First-principles data

We ran r²SCAN+rVV10//rev-vdW-DF2 on CuP10 in P-1 (remark: not checked against measurements) and found that its E_f (from solid Cu and black phosphorus) is -0.07 eV atom⁻¹.